formula, space group, case, functional, remark, result
aqueous oxidation of the Ge-H bond of GeH(GeH3)2-H (a cluster model of germanium) by H2O2 with HF, -, "3 further explicit waters, etchant at 1 mol/L, its parts already together, one-step oxidation", ωB97M-V/SMD//B3LYP-D4, "this method missed its lab check; probably too high, as this functional overestimates saddles with a long O-O bond", "Gibbs energy of the transition state relative to the separated reactants (Ge-O forms, H-O forms, Ge-H breaks, O-O breaks and H transfer, 25 °C) 145.9 kJ/mol"
dissociative electron attachment to gas-phase BCl2I yielding I⁻ and BCl2, -, -, ωB97M-V//ωB97X-D3(BJ), not checked against measurements, thermochemical threshold energy at 0 K 0.49 eV
"one Na atom on suspended graphene with a H-saturated double vacancy, each of its 4 edge atoms bearing one H", -, where it lands, r²SCAN+rVV10, the spin state depends on the k-mesh, Hirshfeld moment of Na 0.01 μB; net spin moment 0.94 μB
the reaction cyclo[CCH(O)CH2CH2CCHCH2CH2]* + O* → cyclo[CCH(O)CH2CH2CCHCH2CH]* + OH* on Rh(111), -, -, harmonic transition-state theory on RPBE//rev-vdW-DF2, "only an estimate, as no saddle converged", "log10 of the forward rate constant in s⁻¹ (200 °C, per site at unit coverages) 2.5; log10 of the forward rate constant in s⁻¹ (300 °C, per site at unit coverages) 4.4; log10 of the forward rate constant in s⁻¹ (400 °C, per site at unit coverages) 5.7; log10 of the backward rate constant in s⁻¹ (300 °C, per site at unit coverages) 3.5"
InGaZnO4 in a low-density amorphous state at 5.24 g/cm³, -, "O atom (bonded to 1 In and 2 Ga at 1.82 to 2.24 Å), defect-free, quenched sample 6", LAK on r²SCAN geometries, such values missed their lab check; a learned potential made the glass, quadrupole coupling C_Q of ¹⁷O 4.71 MHz
gaseous ClNO, -, name: nitrosyl chloride, ωB97M-V//ωB97X-D3(BJ), -, change in the cation's energy on relaxing from the neutral's geometry (the cation is in loosely held pieces) -0.70 eV; change in the anion's energy on relaxing from the neutral's geometry (the anion is in loosely held pieces) -1.02 eV
an isolated pair of neutral Rh and Tl atoms, -, "lowest electronic state found, relative to the separate atoms", scalar-relativistic PBE0, not checked against measurements, interaction energy (0.9 Å apart) 468.1 eV; interaction energy (1 Å apart) 296.6 eV
stack of SiO2 on Si3N4, -, interface 2, HSE06, one small model of the interface; this method missed its lab check, valence band offset (VBM of amorphous Si3N4 less that of amorphous SiO2) 2.33 eV; conduction band offset (CBM of amorphous SiO2 less that of amorphous Si3N4) 0.70 eV
a-Ga2O3, -, "Ga atom (neighbours O at 1.80, 1.80, 1.87 and 1.88 Å; nearest metal Ga at 2.86 Å; 2.11 Å from the defect) at an O vacancy (charge +1; the missing O was bonded to 3 Ga; nearest metals Ga at 1.8 Å, Ga at 2.1 Å, Ga at 3.0 Å, Ga at 3.2 Å and Ga at 3.3 Å)", LAK on r²SCAN geometries, a learned potential made the glass; this form is never the stable one in HSE06, net s spin on the atom (in its PAW sphere) -0.001 electrons; net p spin on the atom (in its PAW sphere) 0.001 electrons; net d spin on the atom (in its PAW sphere) 0.006 electrons
amorphous oxide with a metal composition of In:Ga:Zn = 1:3:6, -, "O atom (bonded to 1 Ga and 3 Zn; 3.92 Å from the defect) at interstitial H (charge -1; as H on metal; nearest metals Zn at 1.7 Å, Zn at 1.7 Å, Zn at 2.9 Å, Ga at 3.0 Å and Zn at 3.3 Å)", HSE06 on r²SCAN geometries, such values missed their lab check; a learned potential made the glass; usually not the lowest form at this charge; includes a lasting rearrangement of the glass, quadrupole coupling C_Q of ¹⁷O 3.27 MHz
gas-phase dissociative electron attachment e⁻ + Si(OMe)3(O2CH) → Si(OMe)3⁻ + O2CH, -, -, r²SCAN-D4//ωB97X-D3(BJ), not checked against measurements, thermochemical threshold energy at 0 K 3.82 eV
amorphous SiO2 bearing 4.1 silicon-bound CH3 groups per square nanometer, -, "surface Si atom (bonded to 2 O and C, and to F of the adsorbate; 1.9 Å below the adsorbate-free surface's top heavy atom) beside reacted BF3 (split into CH3BF2 (with CH3 from the slab, with no bond to the surface) and F (on Si)), coverage 0.69 per nm²", r²SCAN ΔSCF on r²SCAN+rVV10 geometries, "its lab check passed, but had no case like this; one small patch, and a learned potential made the glass; other products may be lower", "core-level Si 2p3/2 binding energy (from the vacuum level of the adsorbate-free surface, calibrated to one measured line) 107.74 eV; core-level Si 2p3/2 binding-energy shift (relative to the substrate's own line) -0.35 eV; initial-state part of the Si 2p3/2 shift (relative to the substrate's own line) -0.46 eV; final-state (screening) part of the Si 2p3/2 shift (relative to the substrate's own line) 0.11 eV"
electron-impact ion-pair formation from gas-phase S(O)H2 giving S(O)H⁺ and H⁻, -, -, CCSD(T)//ωB97X-D3(BJ), not checked against measurements, thermochemical threshold energy at 0 K 11.59 eV
amorphous In-Ga-Zn oxide (In:Ga:Zn = 2:1:2), -, "O atom (neighbours Ga at 1.79 Å (which has 4 O), Ga at 1.88 Å (3 O), Zn at 2.03 Å (6 O); 2.68 Å from the defect) at an O vacancy (charge 0; the missing O was bonded to 1 In and 2 Ga; nearest metals Ga at 1.2 Å, In at 1.9 Å, Ga at 2.1 Å, Ga at 3.3 Å and Zn at 3.4 Å)", HSE06 on r²SCAN geometries, such values missed their lab check; a learned potential made the glass; it may ionize in a larger cell, quadrupole coupling C_Q of ¹⁷O 4.83 MHz; field-gradient asymmetry η 0.74
isolated neutral Mg–Ag atom pair, -, "lowest electronic state found, classical scattering by the repulsive part of the potential, by centre-of-mass energy", scalar-relativistic PBE0, not checked against measurements, momentum-transfer cross section (at 100 eV) 3.63 Å²; momentum-transfer cross section (at 300 eV) 2.17 Å²; momentum-transfer cross section (at 1000 eV) 1.07 Å²; momentum-transfer cross section (at 3000 eV) 0.510 Å²
"tetragonal (P42/nmc) HfO2 with Sr on 6.25% of the cation sites and compensating vacancies on 3.12% of the O sites, with the dopants filling adjacent cation planes in turn, normal to the polar phase's b axis", -, "stress-free, Hf30Sr2O62 cell", LDA, "not checked against measurements; the tetragonal cell is distorted, and is tetragonal only on average", shortest edge of the pseudocubic cell 5.057 Å; middle edge of the pseudocubic cell 5.063 Å; longest edge of the pseudocubic cell 5.063 Å
NH* + O* -> OH* + N* step on the Ru(0001) slab, -, -, optB88-vdW//rev-vdW-DF2, not checked against measurements, reaction energy (each species adsorbed separately) 0.56 eV
silver at the Σ3 (110) twist boundary in body-centered cubic molybdenum, -, one solute atom per 0.84 nm², r2SCAN, this method missed its lab check, segregation energy from a substitutional site in bulk Mo (negative if bound) (most stable site) -0.33 eV
W2C, P-31m, "Co migration by the vacancy mechanism, on W's site, paired with a vacancy of W", PBEsol on r²SCAN geometries, not checked against measurements, solute-vacancy binding energy (positive if they attract) 0.44 eV
wurtzite GaN with 4.17% La on the cation sublattice, -, "stress-free, one quasi-random Ga46La2N48 cell, single domain", PBEsol, not checked against measurements, elastic constant C11 314 GPa; elastic constant C12 125 GPa; elastic constant C13 97 GPa; elastic constant C33 346 GPa; elastic constant C44 82 GPa
aqueous cleavage of the In-O bond of [In(OH)3-OSi(OH)3]⁻ (a cluster model of a silicate of In) by acid hydrolysis with H3O⁺, -, "3 further explicit waters, etchant at 1 mol/L, hydrolysis", r²SCAN-D4/SMD//B3LYP-D4, "this method missed its lab check; the change with temperature is unreliable; the metal has fewer neighbors than in many solids, so may react far more easily than its film; the metal may hold too few waters; ωB97M-V's barriers on metals are below measured ones; forms with a further bridge, which can be much lower, were left out", "log10 of the Eyring rate per bond in s⁻¹ (80 °C, 1 mol/L of etchant) 7.2; log10 of the Eyring rate per bond in s⁻¹ (160 °C, 1 mol/L of etchant) 8.1"
AlN, -, "Au atom occupying an Al lattice site, charge -2, no free-carrier scattering, averaged over directions", r²SCAN + T-matrix and Boltzmann transport, "this method missed its lab check on dopants that give free carriers; the defect's scattering is probably a little low; may not be converged in the phonon mesh; rough, as an atom is too loosely held to be harmonic", lattice thermal conductivity at 300 K (1e17 defects/cm³) 341 W/(m K); lattice thermal conductivity at 300 K (1e18 defects/cm³) 326 W/(m K); lattice thermal conductivity at 300 K (1e19 defects/cm³) 269 W/(m K); lattice thermal conductivity at 300 K (1e20 defects/cm³) 123 W/(m K); lattice thermal conductivity at 300 K (1e21 defects/cm³) 26.0 W/(m K)
MgO, -, "H_{i} migration, path: the lowest for long-range travel, charge +1", r2SCAN, a rival form or path lies close; not checked against measurements, migration barrier at a hydrostatic volume change of -1.5% 0.328 eV; migration barrier at a hydrostatic volume change of +1.5% 0.343 eV; migration barrier at -2% biaxial strain in the (001) plane in the most favourable orientation 0.295 eV; migration barrier at +2% biaxial strain in the (001) plane in the most favourable orientation 0.305 eV; migration barrier at -1% strain under uniaxial stress along [110] in the most favourable orientation 0.294 eV; migration barrier at +1% strain under uniaxial stress along [110] in the most favourable orientation 0.277 eV
non-crystalline Si3N4 with 4.3 surface NH2 and 4.3 surface NH per square nanometer, -, "reaction Mo(CO)6 → MoC6O6(NH2)* (in which the surface's Si-N bond parts, with what it took from the surface in brackets) at a full inhibitor layer of acetylacetone (enol) (bound by Hacac + NH2* → C5H7O2* + NH3; 3.4 per nm²), less one molecule per cell,, 1.16 nm² cell, gas at 10 Pa", transition-state theory on rev-vdW-DF2//r²SCAN+rVV10, not checked against measurements; an unconfirmed saddle; its edge-sharing tetrahedra may be unusually reactive; one patch of a glass that a learned potential made; the slab has a lower form; with estimated vibrations, log10 of the rate constant of the reaction from the adsorbed state in s⁻¹ (250 °C) -3.4